Computed values

the Bethe-Salpeter equation (on r²SCAN's bands) predicts that monoclinic CaSrH2F2 (space group P21/m, no. 11) has a S_1 exciton binding energy (BSE) of 1.207 eV, an energy of the first bright exciton relative to the lowest singlet exciton of 0.000 meV, an E(first non-dark singlet) − E(S_1) of 0.000 meV, a total oscillator strength density of the lowest-lying bright exciton of 2.44 per nm³, a polarization-maximized oscillator strength of the lowest bright excitonic transition of 7.3 per nm³ and an energy of the lowest singlet exciton relative to the lowest triplet of 486.3 meV.

the Bethe-Salpeter equation (on r²SCAN's bands) gives delafossite ScAgO2 (space group R-3m, no. 166) a S_1 exciton binding energy (BSE) of 0.360 eV, an energy of the first bright exciton relative to the lowest singlet exciton of 0.000 meV, an E(first non-dark singlet) − E(S_1) of 0.000 meV, a total oscillator strength density of the lowest-lying bright exciton of 10.21 per nm³ and a polarization-maximized oscillator strength of the lowest bright excitonic transition of 15.3 per nm³.

the Bethe-Salpeter equation (on r²SCAN's bands) gives monoclinic SnGeF4 (space group C2, no. 5) a S_1 exciton binding energy (BSE) of 0.777 eV, an energy of the first bright exciton relative to the lowest singlet exciton of 0.000 meV, an E(first non-dark singlet) − E(S_1) of 0.000 meV, a total oscillator strength density of the lowest-lying bright exciton of 4.42 per nm³, a polarization-maximized oscillator strength of the lowest bright excitonic transition of 13.3 per nm³ and an energy of the lowest singlet exciton relative to the lowest triplet of 1097.5 meV.

the Bethe-Salpeter equation (on r²SCAN's bands) predicts that orthorhombic BiAsO4 (space group Cmcm, no. 63) has a S_1 exciton binding energy (BSE) of 0.519 eV, an energy of the first bright exciton relative to the lowest singlet exciton of 29 meV, a total oscillator strength density of the lowest-lying bright exciton of 5.52 per nm³, a polarization-maximized oscillator strength of the lowest bright excitonic transition of 16.5 per nm³ and an energy of the lowest singlet exciton relative to the lowest triplet of 248.1 meV.

the Bethe-Salpeter equation (on r²SCAN's bands) gives Cs2TiCl6 (space group Fm-3m) a S_1 exciton binding energy (BSE) of 1.914 eV, an energy of the first bright exciton relative to the lowest singlet exciton of 413 meV, a total oscillator strength density of the lowest-lying bright exciton of 0.68 per nm³ and an energy of the lowest singlet exciton relative to the lowest triplet of 179.4 meV.

the Bethe-Salpeter equation (on r²SCAN's bands) predicts that monoclinic NbAuCs2S4 (space group P21/m, no. 11) has a S_1 exciton binding energy (BSE) of 0.859 eV, an energy of the first bright exciton relative to the lowest singlet exciton of 200 meV, a total oscillator strength density of the lowest-lying bright exciton of 0.40 per nm³, a polarization-maximized oscillator strength of the lowest bright excitonic transition of 1.2 per nm³ and an energy of the lowest singlet exciton relative to the lowest triplet of 132.3 meV.

the Bethe-Salpeter equation (on r²SCAN's bands) gives trigonal Zr2AgS3Cl3 (space group P31m, no. 157) a S_1 exciton binding energy (BSE) of 0.431 eV and an energy of the lowest singlet exciton relative to the lowest triplet of 108.6 meV.

the Bethe-Salpeter equation (on r²SCAN's bands) gives K2PdH8F12 (space group P-1) a S_1 exciton binding energy (BSE) of 4.979 eV, an E(first non-dark singlet) − E(S_1) of 4123 meV and an energy of the lowest singlet exciton relative to the lowest triplet of 791.0 meV.

the Bethe-Salpeter equation (on r²SCAN's bands) predicts that hexagonal Ba3BO3As (space group P63/mmc, no. 194) (gap: HSE06) has a S_1 exciton binding energy (BSE) of 0.464 eV.

the Bethe-Salpeter equation (on r²SCAN's bands) predicts that monoclinic GaCl3 (space group C2/m, no. 12) has a S_1 exciton binding energy (BSE) of 1.868 eV, an energy of the first bright exciton relative to the lowest singlet exciton of 0.000 meV, a total oscillator strength density of the lowest-lying bright exciton of 0.22 per nm³ and an energy of the lowest singlet exciton relative to the lowest triplet of 416.3 meV.

the Bethe-Salpeter equation (on r²SCAN's bands) gives tetragonal TaInK2Se4 (space group I-42m, no. 121) a S_1 exciton binding energy (BSE) of 0.488 eV and an energy of the lowest singlet exciton relative to the lowest triplet of 69.9 meV.

the Bethe-Salpeter equation (on r²SCAN's bands) gives monoclinic ZrCl3 (space group C2/m, no. 12) a S_1 exciton binding energy (BSE) of 1.278 eV, a splitting between the lowest singlet exciton and the first bright exciton of 776 meV, a total oscillator strength density of the lowest-lying bright exciton of 0.35 per nm³, a polarization-maximized oscillator strength of the lowest bright excitonic transition of 1.1 per nm³ and an energy of the lowest singlet exciton relative to the lowest triplet of 472.1 meV.

the Bethe-Salpeter equation (on r²SCAN's bands) gives monoclinic TaK3O4 (space group C2/m, no. 12) (gap: G0W0) a S_1 exciton binding energy (BSE) of 1.325 eV, an E(first non-dark singlet) − E(S_1) of 115 meV and an energy of the lowest singlet exciton relative to the lowest triplet of 472.2 meV.

the Bethe-Salpeter equation (on r²SCAN's bands) predicts that Tl2WO4 (space group F-43m) has a S_1 exciton binding energy (BSE) of 0.481 eV and an energy of the lowest singlet exciton relative to the lowest triplet of 39.4 meV.

the Bethe-Salpeter equation (on r²SCAN's bands) predicts that Cs4RbAu2Cl3 (space group P2/m) has a S_1 exciton binding energy (BSE) of 0.700 eV, an energy of the first bright exciton relative to the lowest singlet exciton of 51 meV, an E(first non-dark singlet) − E(S_1) of 51 meV, a total oscillator strength density of the lowest-lying bright exciton of 1.79 per nm³, a polarization-maximized oscillator strength of the lowest bright excitonic transition of 5.4 per nm³ and an energy of the lowest singlet exciton relative to the lowest triplet of 525.9 meV.

the Bethe-Salpeter equation (on r²SCAN's bands) gives P2O3S2 (space group Pnn2) (gap: G0W0) a S_1 exciton binding energy (BSE) of 1.666 eV, an E(first non-dark singlet) − E(S_1) of 45 meV and an energy of the lowest singlet exciton relative to the lowest triplet of 673.3 meV.

the Bethe-Salpeter equation (on r²SCAN's bands) predicts that tetragonal SrHI (space group P4/nmm, no. 129) has a S_1 exciton binding energy (BSE) of 0.326 eV.

the Bethe-Salpeter equation (on r²SCAN's bands) gives rhombohedral TiCs2Ge3O9 (space group R32, no. 155) (gap: G0W0) a S_1 exciton binding energy (BSE) of 1.770 eV, an energy of the first bright exciton relative to the lowest singlet exciton of 452 meV, an E(first non-dark singlet) − E(S_1) of 0.000 meV, a total oscillator strength density of the lowest-lying bright exciton of 0.26 per nm³, a polarization-maximized oscillator strength of the lowest bright excitonic transition of 0.4 per nm³ and an energy of the lowest singlet exciton relative to the lowest triplet of 219.7 meV.

the Bethe-Salpeter equation (on r²SCAN's bands) predicts that monoclinic Sn2GaRbO6 (space group C2/m, no. 12) has a S_1 exciton binding energy (BSE) of 0.426 eV, an energy of the first bright exciton relative to the lowest singlet exciton of 75 meV and an E(first non-dark singlet) − E(S_1) of 75 meV.

the Bethe-Salpeter equation (on r²SCAN's bands) gives monoclinic GeWO4 (space group P2/c, no. 13) a S_1 exciton binding energy (BSE) of 0.379 eV, an energy of the first bright exciton relative to the lowest singlet exciton of 0.000 meV, a total oscillator strength density of the lowest-lying bright exciton of 1.11 per nm³, a polarization-maximized oscillator strength of the lowest bright excitonic transition of 3.3 per nm³ and an energy of the lowest singlet exciton relative to the lowest triplet of 74.8 meV.

the Bethe-Salpeter equation (on r²SCAN's bands) gives monoclinic MgTi2O10P2 (space group P21/c, no. 14) (gap: G0W0) a S_1 exciton binding energy (BSE) of 1.775 eV, an energy of the first bright exciton relative to the lowest singlet exciton of 667 meV, an E(first non-dark singlet) − E(S_1) of 0.000 meV, a total oscillator strength density of the lowest-lying bright exciton of 0.26 per nm³, a polarization-maximized oscillator strength of the lowest bright excitonic transition of 0.8 per nm³ and an energy of the lowest singlet exciton relative to the lowest triplet of 163.4 meV.

the Bethe-Salpeter equation (on r²SCAN's bands) predicts that tetragonal GeS2 (space group I-42d, no. 122) (gap: G0W0) has a S_1 exciton binding energy (BSE) of 0.542 eV, a splitting between the lowest singlet exciton and the first bright exciton of 0.000 meV, an E(first non-dark singlet) − E(S_1) of 0.000 meV, a total oscillator strength density of the lowest-lying bright exciton of 0.33 per nm³, a polarization-maximized oscillator strength of the lowest bright excitonic transition of 0.5 per nm³ and an energy of the lowest singlet exciton relative to the lowest triplet of 243.3 meV.

the Bethe-Salpeter equation (on r²SCAN's bands) predicts that monoclinic HfHg3Cl6 (space group C2/m, no. 12) has a S_1 exciton binding energy (BSE) of 0.490 eV, an energy of the first bright exciton relative to the lowest singlet exciton of 0.000 meV, a total oscillator strength density of the lowest-lying bright exciton of 5.17 per nm³, a polarization-maximized oscillator strength of the lowest bright excitonic transition of 15.5 per nm³ and an energy of the lowest singlet exciton relative to the lowest triplet of 617.5 meV.

the Bethe-Salpeter equation (on r²SCAN's bands) predicts that monoclinic TlSiH2Cl (space group P21/m, no. 11) has a S_1 exciton binding energy (BSE) of 0.367 eV, an energy of the first bright exciton relative to the lowest singlet exciton of 0.000 meV, a total oscillator strength density of the lowest-lying bright exciton of 3.71 per nm³, a polarization-maximized oscillator strength of the lowest bright excitonic transition of 11.1 per nm³ and an energy of the lowest singlet exciton relative to the lowest triplet of 279.9 meV.

the Bethe-Salpeter equation (on r²SCAN's bands) predicts that orthorhombic CrAgNaO4 (space group Pnma, no. 62) has a S_1 exciton binding energy (BSE) of 1.096 eV, an energy of the first bright exciton relative to the lowest singlet exciton of 7 meV, an E(first non-dark singlet) − E(S_1) of 7 meV, a total oscillator strength density of the lowest-lying bright exciton of 0.11 per nm³, a polarization-maximized oscillator strength of the lowest bright excitonic transition of 0.3 per nm³ and an energy of the lowest singlet exciton relative to the lowest triplet of 233.3 meV.

the Bethe-Salpeter equation (on r²SCAN's bands) gives orthorhombic In2Tl3F7 (space group Amm2, no. 38) a S_1 exciton binding energy (BSE) of 0.478 eV and an energy of the first bright exciton relative to the lowest singlet exciton of 0.000 meV.

the Bethe-Salpeter equation (on r²SCAN's bands) predicts that tetragonal BaNH (space group I4mm, no. 107) has a S_1 exciton binding energy (BSE) of 0.263 eV, an energy of the first bright exciton relative to the lowest singlet exciton of 0.000 meV and a total oscillator strength density of the lowest-lying bright exciton of 0.51 per nm³.

the Bethe-Salpeter equation (on r²SCAN's bands) gives Na2Ti3O7 (space group P21/m) (gap: G0W0) a S_1 exciton binding energy (BSE) of 1.239 eV, an energy of the first bright exciton relative to the lowest singlet exciton of 354 meV and an E(first non-dark singlet) − E(S_1) of 201 meV.

the Bethe-Salpeter equation (on r²SCAN's bands) gives hexagonal CdB21N21 (space group P-6, no. 174) (gap: G0W0) a S_1 exciton binding energy (BSE) of 1.168 eV, a total oscillator strength density of the lowest-lying bright exciton of 2.08 per nm³, a polarization-maximized oscillator strength of the lowest bright excitonic transition of 3.1 per nm³ and an energy of the lowest singlet exciton relative to the lowest triplet of 1655.1 meV.

the Bethe-Salpeter equation (on r²SCAN's bands) gives monoclinic CeLi2Br6 (space group C2/m, no. 12) a S_1 exciton binding energy (BSE) of 1.226 eV, an energy of the first bright exciton relative to the lowest singlet exciton of 577 meV, a total oscillator strength density of the lowest-lying bright exciton of 0.11 per nm³, a polarization-maximized oscillator strength of the lowest bright excitonic transition of 0.3 per nm³ and an energy of the lowest singlet exciton relative to the lowest triplet of 1.5 meV.

the Bethe-Salpeter equation (on r²SCAN's bands) gives L-SbOF (space group Pnma, no. 62) a S_1 exciton binding energy (BSE) of 0.491 eV, an energy of the first bright exciton relative to the lowest singlet exciton of 34 meV, an E(first non-dark singlet) − E(S_1) of 34 meV and an energy of the lowest singlet exciton relative to the lowest triplet of 539.2 meV.

the Bethe-Salpeter equation (on r²SCAN's bands) gives Sr2OsH6 (space group Fm-3m) a S_1 exciton binding energy (BSE) of 0.930 eV and an energy of the lowest singlet exciton relative to the lowest triplet of 173.8 meV.